DFT results

[PBEsol] LiZr2S4 (C2/m), -1.2% (100) biaxial strain: volume = 19.3 Å³/atom
[PBE+D3(BJ)] Ga8Te2Se5S (P3m1), under uniaxial strain of -0.5% in the [11-20] direction: volume = 25.5 Å³/atom